Formula & Symmetry & System & Method & Density of states within about 0.2 eV of the Fermi level [states/eV per atom] \\
\hline
Ce2Si7 & Cmmm & (110) surface, 11.4 Å film & DFT-HSE06 & 0.397 \\